With CCSD(T)//ωB97X-D3(BJ), we obtain for the gas-phase dissociative electron attachment e⁻ + Te(OH)(OMe) → Te(OH) + OCH3⁻ (remark: not checked against measurements) a thermodynamic threshold (T = 0 K) of 0.91 eV.